* Rh₅WTi₆ in No. 65: r2SCAN meta-GGA bulk modulus 206 GPa
* Ir6Zn5Ge in Cmmm: r2SCAN meta-GGA bulk modulus 236 GPa